Calculated properties

crystal & space group & theory & mean atomic volume [Å^3/atom] \\
\hline
Co3Ni2Si10 & C2/m & r2SCAN meta-GGA & 12.6 \\